Calculated properties

* the gas-phase oxidative addition RuCl4 + N2H4 → Ru(NH2)2Cl4: transition-state theory with Eckart tunneling on ωB97M-V//ωB97X-D3(BJ) (remark: this method missed its lab check on rates; a ground state's spin is unsure; spin-contaminated; needs a change of spin, so may be far slower; may be far slower at low pressure; the pair may be trapped as a complex) log10 of the rate constant in cm³ molecule⁻¹ s⁻¹ (100 °C, triplet path, high-pressure limit) -23.2, log10 of the rate constant in cm³ molecule⁻¹ s⁻¹ (200 °C, triplet path, high-pressure limit) -21.1, log10 of the rate constant in cm³ molecule⁻¹ s⁻¹ (300 °C, triplet path, high-pressure limit) -19.7, log10 of the rate constant in cm³ molecule⁻¹ s⁻¹ (400 °C, triplet path, high-pressure limit) -18.6
* gas-phase ligand exchange SiHCl3 + Si(CH3)3(N(CH3)2) → SiCl3N(CH3)2 + SiH(CH3)3: transition-state theory with Eckart tunneling on r²SCAN-D4//ωB97X-D3(BJ) (remark: not checked against measurements) log10 of the rate constant in cm³ molecule⁻¹ s⁻¹ (100 °C, high-pressure limit) -30.5, log10 of the rate constant in cm³ molecule⁻¹ s⁻¹ (200 °C, high-pressure limit) -27.6, log10 of the rate constant in cm³ molecule⁻¹ s⁻¹ (300 °C, high-pressure limit) -25.7, log10 of the rate constant in cm³ molecule⁻¹ s⁻¹ (400 °C, high-pressure limit) -24.3